First-principles data

the aqueous equilibrium [Ti(H2O)6]³⁺ + H3SiO4⁻ ⇌ [Ti(H3SiO4)(H2O)5]²⁺ + H2O, ligand, in any protonation state: silicate; ωB97M-V/SMD//B3LYP-D4 with no outer waters (remark: this method missed its lab check; the method's mean absolute error on like measurements is 9.3 log units); log10 K_assoc at T = 25 °C 22.5; ΔrG⦵(25 °C) -128.3 kJ/mol
Br⁻ coordination to aqueous [Ru(H2O)6]²⁺ forming [RuBr(H2O)5]⁺ and releasing H2O; PBE0-D3(BJ)/SMD//B3LYP-D4 with no outer waters (remark: the same calculation in ωB97M-V/SMD missed its lab check; the method's mean absolute error on like measurements is 10.0 log units); log10 K_assoc at T = 25 °C 9.5
reaction [Mn(H2O)6]³⁺ + H3SiO4⁻ ⇌ [Mn(H3SiO4)(H2O)5]²⁺ + H2O in aqueous solution, ligand, in any protonation state: silicate; PBE0-D3(BJ)/SMD//B3LYP-D4 with 12 explicit outer waters (remark: the same calculation in ωB97M-V/SMD missed its lab check; the method's mean absolute error on like measurements is 3.3 log units); log10 K_assoc at T = 25 °C 12.0
displacement of one H2O from [VO(H2O)5]²⁺(aq) by SO4²⁻(aq) to form [VO(SO4)(H2O)4](aq), ligand, in any protonation state: sulfate; PBE0-D3(BJ)/SMD//B3LYP-D4 with no outer waters (remark: the same calculation in ωB97M-V/SMD missed its lab check; the method's mean absolute error on like measurements is 10.0 log units); log10 K_assoc at T = 25 °C 16.2
the aqueous equilibrium [Fe(C2H4NO2)(H2O)4]⁺ + C2H4NO2⁻ ⇌ [Fe(C2H4NO2)2(H2O)2] + 2 H2O, ligand, in any protonation state: glycinate; r2SCAN-D4/SMD//B3LYP-D4 with 12 explicit outer waters (remark: the same calculation in ωB97M-V/SMD missed its lab check; the method's mean absolute error on like measurements is 2.9 log units; a structure keeps a stray imaginary mode); log10 K_assoc at T = 25 °C 7.1
solution-phase equilibrium C6H8N3O2⁻ + [Zn(H2O)6]²⁺ ⇌ [Zn(C6H8N3O2)(H2O)3]⁺ + 3 H2O (solvent: water), ligand, in any protonation state: L-histidinate; PBE0-D3(BJ)/SMD//B3LYP-D4 with 12 explicit outer waters (remark: the same calculation in ωB97M-V/SMD missed its lab check; the method's mean absolute error on like measurements is 3.3 log units); log10 K_assoc at T = 25 °C 12.0
aqueous reaction [Au(HSO4)(OH)(H2O)2]+ + SO42- ⇄ [Au(SO4)2(H2O)2]- + H2O, ligand, in any protonation state: sulfate; ωB97M-V/C-PCM//B3LYP-D4 with no outer waters (remark: the same calculation in ωB97M-V/SMD missed its lab check); log10 K_assoc at T = 25 °C 26.2
reaction [V(H2O)6]³⁺ + H2PO4⁻ ⇌ [V(H2PO4)(H2O)5]²⁺ + H2O in aqueous solution, ligand, in any protonation state: phosphate; LC-ωPBE-D3(BJ)/SMD//B3LYP-D4 with no outer waters (remark: the same calculation in ωB97M-V/SMD missed its lab check; the method's mean absolute error on like measurements is 10.4 log units); log10 K_assoc at T = 25 °C 11.5
the aqueous equilibrium [Co(H2O)6]²⁺ + C5HF6O2⁻ ⇌ [Co(C5HF6O2)(H2O)4]⁺ + 2 H2O, ligand, in any protonation state: hexafluoroacetylacetonate; ωB97M-V/SMD//B3LYP-D4 with 12 explicit outer waters (remark: this method missed its lab check; the method's mean absolute error on like measurements is 2.5 log units); log10 K_assoc at T = 25 °C 5.7; ΔrG⦵(25 °C) -32.3 kJ/mol
formation of [Co(H2PO4)2(H2O)4]⁺ from [Co(H2PO4)(H2O)5]²⁺ and H2PO4⁻ with release of H2O in aqueous solution, ligand, in any protonation state: phosphate; ωB97M-V/SMD//B3LYP-D4 with 12 explicit outer waters (remark: this method missed its lab check; the method's mean absolute error on like measurements is 2.5 log units; a structure keeps a stray imaginary mode); log10 K_assoc at T = 25 °C 3.0; ΔrG⦵(25 °C) -17.4 kJ/mol
[Mn(C2H4NO2)(H2O)4]⁺(aq) + C2H4NO2⁻(aq) ⇌ [Mn(C2H4NO2)2(H2O)2](aq) + 2 H2O, ligand, in any protonation state: glycinate; r2SCAN-D4/SMD//B3LYP-D4 with no outer waters (remark: the same calculation in ωB97M-V/SMD missed its lab check; the method's mean absolute error on like measurements is 10.1 log units); log10 K_assoc at T = 25 °C 8.8
[GeCl(H2O)2]⁺(aq) + Cl⁻(aq) ⇌ [GeCl2(H2O)](aq) + H2O; LC-ωPBE-D3(BJ)/SMD//B3LYP-D4 with no outer waters (remark: the same calculation in ωB97M-V/SMD missed its lab check; the method's mean absolute error on like measurements is 10.4 log units); log10 K_assoc at T = 25 °C 12.5
[Cd(C3H4N2)(H2O)5]^2+ + C3H4N2 <=> [Cd(C3H4N2)2(H2O)4]^2+ + H2O (aqueous), ligand, in any protonation state: pyrazole; ωB97M-V/SMD//B3LYP-D4 with no outer waters (remark: this method missed its lab check; the method's mean absolute error on like measurements is 9.3 log units); log10 K_assoc at T = 25 °C 1.7; ΔrG⦵(25 °C) -9.7 kJ/mol
[Ni(H2PO4)2(H2O)4](aq) + H2PO4⁻(aq) ⇌ [Ni(H2PO4)3(H2O)3]⁻(aq) + H2O, ligand, in any protonation state: phosphate; ωB97M-V/SMD//B3LYP-D4 with no outer waters (remark: this method missed its lab check; the method's mean absolute error on like measurements is 9.3 log units); log10 K_assoc at T = 25 °C 3.7; ΔrG⦵(25 °C) -20.8 kJ/mol
displacement of 3 H2O from [Co(H2O)6]²⁺(aq) by C4H5NO4²⁻(aq) to form [Co(C4H5NO4)(H2O)3](aq), ligand, in any protonation state: L-aspartate; ωB97M-V/SMD//B3LYP-D4 with 12 explicit outer waters (remark: this method missed its lab check; the method's mean absolute error on like measurements is 2.5 log units); log10 K_assoc at T = 25 °C 13.4; ΔrG⦵(25 °C) -76.7 kJ/mol
the aqueous equilibrium [Ba(H2O)9]²⁺ + NO3⁻ ⇌ [Ba(NO3)(H2O)8]⁺ + H2O, ligand, in any protonation state: nitrate; ωB97M-V/SMD//B3LYP-D4 with 12 explicit outer waters (remark: this method missed its lab check; the method's mean absolute error on like measurements is 2.5 log units); log10 K_assoc at T = 25 °C 2.5; ΔrG⦵(25 °C) -14.0 kJ/mol
[Ce(H2O)8]³⁺ + C6H6NO6³⁻ ⇌ [Ce(C6H6NO6)(H2O)5] + 3 H2O (aq), ligand, in any protonation state: nitrilotriacetate; r2SCAN-D4/SMD//B3LYP-D4 with no outer waters (remark: the same calculation in ωB97M-V/SMD missed its lab check; the method's mean absolute error on like measurements is 10.1 log units; Ce's f orbital was held fixed, which can move it by several kJ/mol); log10 K_assoc at T = 25 °C 29.5
formation of [Rh(NH3)2(H2O)4]³⁺ from [Rh(NH3)(H2O)5]³⁺ and NH3 in water with loss of H2O; r2SCAN-D4/SMD//B3LYP-D4 with no outer waters (remark: the same calculation in ωB97M-V/SMD missed its lab check; the method's mean absolute error on like measurements is 10.1 log units); log10 K_assoc at T = 25 °C 14.8
aqueous ligand substitution [RhCl3(H2O)3] + Cl⁻ → [RhCl4(H2O)2]⁻ + H2O; r2SCAN-D4/SMD//B3LYP-D4 with no outer waters (remark: the same calculation in ωB97M-V/SMD missed its lab check; the method's mean absolute error on like measurements is 10.1 log units); log10 K_assoc at T = 25 °C 8.4
formation of [Cu(C3H4N2)3(H2O)2]²⁺ from [Cu(C3H4N2)2(H2O)4]²⁺ and C3H4N2 with release of 2 H2O in aqueous solution, ligand, in any protonation state: imidazole; r2SCAN-D4/SMD//B3LYP-D4 with no outer waters (remark: the same calculation in ωB97M-V/SMD missed its lab check; the method's mean absolute error on like measurements is 10.1 log units); log10 K_assoc at T = 25 °C 5.9
formation of [Hg(C3H4N2)2(H2O)2]²⁺ from [Hg(C3H4N2)(H2O)5]²⁺ and C3H4N2 with release of 3 H2O in aqueous solution, ligand, in any protonation state: pyrazole; ωB97M-V/SMD//B3LYP-D4 with no outer waters (remark: this method missed its lab check; the method's mean absolute error on like measurements is 9.3 log units); log10 K_assoc at T = 25 °C 7.7; ΔrG⦵(25 °C) -44.2 kJ/mol
displacement of 3 H2O from aqueous [Mn(C6H4O2)(H2O)4] by C6H4O2²⁻ to form [Mn(C6H4O2)2(H2O)]²⁻, ligand, in any protonation state: catecholate; ωB97M-V/SMD//B3LYP-D4 with no outer waters (remark: this method missed its lab check; the method's mean absolute error on like measurements is 9.3 log units); log10 K_assoc at T = 25 °C 16.0; ΔrG⦵(25 °C) -91.1 kJ/mol
displacement of 2 H2O from [Ce(SO4)(H2O)7]²⁺(aq) by SO4²⁻(aq) to form [Ce(SO4)2(H2O)5](aq), ligand, in any protonation state: sulfate; r2SCAN-D4/SMD//B3LYP-D4 with no outer waters (remark: the same calculation in ωB97M-V/SMD missed its lab check; the method's mean absolute error on like measurements is 10.1 log units); log10 K_assoc at T = 25 °C 18.6
formation of [Ti(NH2OH)(H2O)5]³⁺ from [Ti(H2O)6]³⁺ and NH2OH in water with loss of H2O, ligand, in any protonation state: hydroxylamine; ωB97M-V/SMD//B3LYP-D4 with 12 explicit outer waters (remark: this method missed its lab check; the method's mean absolute error on like measurements is 2.5 log units); log10 K_assoc at T = 25 °C 3.7; ΔrG⦵(25 °C) -21.3 kJ/mol
formation of [Ni(C2H8N2)3]²⁺ from [Ni(C2H8N2)2(H2O)2]²⁺ and C2H8N2 with release of 2 H2O in aqueous solution, ligand, in any protonation state: ethylenediamine; ωB97M-V/SMD//B3LYP-D4 with no outer waters (remark: this method missed its lab check; the method's mean absolute error on like measurements is 9.3 log units); log10 K_assoc at T = 25 °C 9.4; ΔrG⦵(25 °C) -53.6 kJ/mol
displacement of 2 H2O from aqueous [Fe(C3H2O4)(H2O)4] by C3H2O4²⁻ to form [Fe(C3H2O4)2(H2O)2]²⁻, ligand, in any protonation state: malonate; ωB97M-V/SMD//B3LYP-D4 with no outer waters (remark: this method missed its lab check; the method's mean absolute error on like measurements is 9.3 log units); log10 K_assoc at T = 25 °C 10.3; ΔrG⦵(25 °C) -58.6 kJ/mol
Ru(C2H3O2)2(H2O)4+ + C2H3O2- = Ru(C2H3O2)3(H2O)3 + H2O (aqueous), ligand, in any protonation state: acetate; r2SCAN-D4/SMD//B3LYP-D4 with 12 explicit outer waters (remark: the same calculation in ωB97M-V/SMD missed its lab check; the method's mean absolute error on like measurements is 2.9 log units); log10 K_assoc at T = 25 °C 1.9
aqueous equilibrium [Ni(C2H3O2)2(H2O)3] + C2H3O2⁻ ⇌ [Ni(C2H3O2)3(H2O)3]⁻, ligand, in any protonation state: acetate; r2SCAN-D4/SMD//B3LYP-D4 with no outer waters (remark: the same calculation in ωB97M-V/SMD missed its lab check; the method's mean absolute error on like measurements is 10.1 log units); log10 K_assoc at T = 25 °C 5.1
formation of [Pt(C2H8N2)2]²⁺ from [Pt(C2H8N2)(H2O)2]²⁺ and C2H8N2 with release of 2 H2O in aqueous solution, ligand, in any protonation state: ethylenediamine; ωB97M-V/SMD//B3LYP-D4 with no outer waters (remark: this method missed its lab check; the method's mean absolute error on like measurements is 9.3 log units); log10 K_assoc at T = 25 °C 29.1; ΔrG⦵(25 °C) -166.1 kJ/mol
formation of [Cr(NH2OH)2(H2O)4]³⁺ from [Cr(NH2OH)(H2O)5]³⁺ and NH2OH in water with loss of H2O, ligand, in any protonation state: hydroxylamine; PBE0-D3(BJ)/SMD//B3LYP-D4 with no outer waters (remark: the same calculation in ωB97M-V/SMD missed its lab check; the method's mean absolute error on like measurements is 10.0 log units); log10 K_assoc at T = 25 °C 7.8
the aqueous equilibrium [VO(H2O)5]²⁺ + C2H4NO2⁻ ⇌ [VO(C2H4NO2)(H2O)3]⁺ + 2 H2O, ligand, in any protonation state: glycinate; r2SCAN-D4/SMD//B3LYP-D4 with no outer waters (remark: the same calculation in ωB97M-V/SMD missed its lab check; the method's mean absolute error on like measurements is 10.1 log units); log10 K_assoc at T = 25 °C 20.3
binding of C6H4O2²⁻ to [Y(C6H4O2)(H2O)7]⁺ in water to give [Y(C6H4O2)2(H2O)4]⁻ and 3 H2O, ligand, in any protonation state: catecholate; LC-ωPBE-D3(BJ)/SMD//B3LYP-D4 with no outer waters (remark: the same calculation in ωB97M-V/SMD missed its lab check; the method's mean absolute error on like measurements is 10.4 log units); log10 K_assoc at T = 25 °C 23.3